Calculated properties

Formula; System; Theory; Remark; V_rel (q = -1, EF = VBM) [Å³]; Defect relaxation volume in charge state -1 at EF = E_CBM [Å³]; dE_f/dε_∥ ((001) biaxial strain, tension positive, charge state -1, EF = E_VBM) [meV/%]; Strain sensitivity of the charged-state formation energy at the VBM, q = -1, uniaxial tensile stress along [100], signed per unit tensile strain [meV/%]
gallium nitride; Ca_Ga–Mg_Ga center, in its lowest form at each charge; r2SCAN; not checked against measurements; 13.6; 7.9; -291; -98